We ran PET-OMat-S (machine-learned potential) on Cs2LiAlCl6 (P-3m1) and found that its compression modulus is 12 GPa.
When cubic PdCuIn₂ (Fm-3m, cubic) is calculated with DFT (PBEsol), the compression modulus is 115 GPa.
When tetragonal Pb₇SnSe₈ (P4/mmm, tetragonal) is calculated with PET-OMat-S (machine-learned potential), the compression modulus is 43 GPa.
We ran PET-OMat-S (machine-learned potential) on tetragonal MgAl₂Se₄ (I-4, tetragonal) and found that its compression modulus is 33 GPa.
We ran HSE06 hybrid DFT on tetragonal Mg₂GaSn (I4/mmm, tetragonal) and found that its compression modulus is 48 GPa.
We ran PET-OMat-S (machine-learned potential) on tetragonal BaCuP (I4₁md, tetragonal) and found that its compression modulus is 58 GPa.
We ran HSE06 hybrid DFT on TaV2C2 (Immm) and found that its compression modulus is 258 GPa.
We ran PET-MAD-S 1.6 (machine-learned potential) on orthorhombic Rb₂PdF₃Cl (Amm2, orthorhombic) and found that its compression modulus is 21 GPa.